Compound & System & Functional & Remark & Result \\
\hline
one In atom filling a single Ni vacancy 1.4 Å beneath the Al-terminated (100) facet of NiAl & In displaced from the lattice site after relaxation & rev-vdW-DF2 & metastable, as the impurity lies over 1 eV lower away from the site & height of In relative to the top atomic plane of the clean surface -0.37 Å; In off-centering distance 0.99 Å; nearest In–Al separation 2.70 Å; nearest In–Ni separation 2.94 Å; QTAIM charge of In -0.60 e; greatest distance moved by a host atom 0.70 Å \\
In substituting for one Mo atom at a depth of 1.2 Å in Si-terminated hexagonal MoSi$_2$(10$\bar{1}$1) & In displaced from the lattice site after relaxation & rev-vdW-DF2 & - & height of In relative to the top atomic plane of the clean surface 0.06 Å; In off-centering distance 1.38 Å; nearest In–Si separation 2.73 Å; nearest In–Mo separation 3.13 Å; QTAIM charge of In 0.36 e; greatest distance moved by a host atom 0.44 Å \\